| Compound | Symmetry | Method | Result |
|---|---|---|---|
| monoclinic Ra2YPaO6 | C2/m, No. 12 | TASK | calculated band gap E_g 4.21 eV |
| orthorhombic AgFe2OF5 | Pmma, No. 51 | r²SCAN+U fit to orders | width of the magnon spectrum from mapping the energies of magnetic orders onto a spin model 71 meV; paramagnetic Curie temperature θ_p by total-energy mapping of magnetic orders -766 K; spin-wave velocity v_sw from exchange constants fitted to different magnetic orders 21.1 km s⁻¹; mean-field T_N from exchange constants fitted to magnetic orderings 702 K |
| rhombohedral RuV2Cl6 | R-3, No. 148 | r²SCAN+rVV10 | calculated band gap E_g 1.72 eV |
| LiMn2Zn2P3 | P3m1 | r²SCAN+rVV10 | lowest energy among non-FM spin configurations, referenced to FM -433 meV per magnetic atom |